r²SCAN+rVV10 run on NaYSe2 [R-3m] finished: elastic tensor component C11 = 99.0 GPa, elastic tensor component C12 = 25.2 GPa, elastic tensor component C13 = 23.5 GPa, elastic tensor component C33 = 63.3 GPa, elastic tensor component C44 = 26.8 GPa, elastic tensor component C14 = 6.3 GPa
r2SCAN meta-GGA run on CuGa3Ir4Y2 [P-4m2, No. 115] (remark: metallic, and in good metals electrons carry most of the heat) finished: K/μ = 4.99, speed of sound (longitudinal) = 4.17 km/s, vt = 1.66 km/s, Debye sound velocity vD = 1.88 km/s, Debye temperature = 215 K, minimal lattice thermal conductivity (k_min) = 0.62 W m⁻¹ K⁻¹
r²SCAN+U run on nickel chromate (NiCrO4) [C2/m, No. 12] finished: effective valence band density of states (300 K) = 2.1e+20 per cm³, ΔE to next VB (same spin) = 0.01 eV, absolute energy difference between the majority- and minority-spin VBMs = 0.23 eV
r²SCAN+rVV10 run on CsYbInTe3 [Cmcm] finished: average volume per atom = 38.3 Å³/atom